First-principles data

An unsupported Ø 0.55 nm nanowire with [110] axial orientation, made of Au (Fm-3m) (4 atoms/cell, 300 K, I ∥ wire axis) was studied in PBEsol + non-self-consistent spin-orbit coupling on rescaled r2SCAN geometries (remark: not checked against measurements), where its ballistic conductance equals 3.00 G₀, its ballistic conductance per cross-sectional area equals 0.986 ×10¹⁵ S/m², its ratio to the bulk's ballistic conductance per area equals 1.08 and its ratio to the bulk's conductivity (at the same constant relaxation time) equals 1.04. Within RPBE on rescaled r2SCAN geometries, an unsupported Ø 0.78 nm nanowire with [110] axial orientation, made of RuSi (Pm-3m) (longitudinal transport at 300 K, one 16-atom Ru8Si8 unit per period) (remark: not checked against measurements) is found to have a ballistic conductance (Fermi level shifted by -0.2 eV) of 5.11 G₀, a ballistic conductance (Fermi level shifted by -0.1 eV) of 5.47 G₀, a ballistic conductance (Fermi level shifted by +0.1 eV) of 5.06 G₀ and a ballistic conductance (Fermi level shifted by +0.2 eV) of 4.59 G₀.